Simulation summary

1. wurtzite AlN with B on 8.33% of the cation sites, with the dopants filling adjacent basal planes in turn, stress-free, Al44B4N48 cell: r²SCAN open-circuit LA velocity along c, vL^D 11.34 km s⁻¹
2. non-crystalline HfO2 with 6.7 F atoms per square nanometre, reaction Hf(OCH3)2* + 2 F* → Hf vacancy + HfF2(OCH3)2(g) at a top Hf atom (originally bonded to 5 F and 1 O), 1.19 nm² cell: HSE06-D3(BJ)//r2SCAN+rVV10 (remark: not checked against measurements; one patch of a glass that a learned potential made; the surface is metastable, as it has a lower form) desorption energy of the volatile etch product 4.72 eV